Simulation summary

| formula | symmetry | theory | remark | bulk modulus [GPa] |
|---|---|---|---|---|
| LiRuO3 | Pnma | DFT-PBEsol | - | 145 |
| orthorhombic Sc2PdCuAl4 | No. 38 | MACE-MPA-0 (machine-learned potential) | - | 99 |
| rhombohedral LaY4Se5 | No. 166 | PET-OMAD-S (machine-learned potential) | - | 78 |
| Pb2Sn2SSe3 | P4mm | DFT-PBEsol | - | 51 |
| Al3B3As4Sb2 | P3m1 | SevenNet-l3i5 (machine-learned potential) | - | 69 |
| triclinic Rb2K2LiAgAs2 | No. 2 | MACE-MPA-0 (machine-learned potential) | - | 18 |
| NiBi2 | Pa-3 | DFT-PBEsol | - | 85 |
| orthorhombic BaMgLa2O5 | No. 71 | DFT-PBEsol | - | 117 |
| tetragonal CrCu8 | No. 139 | MACE-MPA-0 (machine-learned potential) | - | 127 |
| TiWNi2Si2 | P21/m | DFT-PBEsol | - | 224 |
| tetragonal CrPd4 | No. 87 | PET-OMat-S (machine-learned potential) | not the ground state | 131 |
| rhombohedral In7P2As2Sb3 | No. 160 | PET-OMAD-S (machine-learned potential) | - | 48 |
| tetragonal Ba2HfS2Se2 | No. 139 | PET-OMat-S (machine-learned potential) | - | 52 |
| monoclinic AgSeF5 | No. 9 | DFT (r2SCAN) | - | 17 |
| hexagonal BaHg2Ga3 | No. 191 | DFT (r2SCAN) | - | 46 |
| Co2PtSi2 | P4/mbm | DFT-PBEsol | - | 245 |